PBEsol on HSE06 geometries run on ordered Hf₀.₅Zr₀.₅O₂ (Pc), N-for-O substitution paired with a Ta-for-Hf substitution (NO–TaHf), polar orthorhombic phase, Hf and Zr in alternate (001) planes, charge -1, spin 1/2, on the O site with 2 Hf and 2 Zr at a mean 2.19 Å, about C1 symmetry, nucleus: Zr with 7 O at 2.04 to 2.25 Å, 3.46 Å from the atom with the most spin (remark: hardly checked against measurements for such a metal; the isotropic part is numerically unsure by about 3 MHz; the isotropic part lacks core polarization) finished: a_iso(⁹¹Zr) = -10.9 MHz
a mean-field microkinetic model on rev-vdW-DF2 (worse than guessing on published processes) run on thermal-mode ALD Ir on Ir(100) (precursor: Ir(2,4-pentanedionate)(CO)₂, co-reactant: H₂O), doses: 10 Pa for 2 s then 100 Pa for 10 s, with 5 s purges, acac: acetylacetonate (remark: this model missed its lab check; the model has no sink for the precursor's carbon, so any that stays limits growth; rests on which adsorbates are assumed to crowd each other; the precursor may go on decomposing, so the real window may end far lower; the film may be impure) finished: bottom of the ALD process temperature window, scan of 50–400 °C = 150 °C